First-principles data

Calculations on a neutral Sn vacancy (site 1 of 2) in SnC [P63mc] (under +0.8% of biaxial strain in the (0001) plane, 32-atom cell, Sn-rich) with DFT (PBEsol) yield a defect formation energy of 6.17 eV.
Calculations on the (10-10) surface plane of lonsdaleite (C) (hydrogen-terminated film, 13.1 Å thick) with revPBE yield an E_vac − E_CBM of 0.88 eV.
With PBE+D3(BJ), we obtain for a sheet of SnGeSe4 [P2/m] (2 layers) (remark: doubtful) a workfunction of 5.68 eV.
Calculations on HfNbV4 [R-3m] with r2SCAN meta-GGA (remark: doubtful) yield an average DOS within approximately ±0.4 eV of the Fermi level of 1.459 states/eV per atom.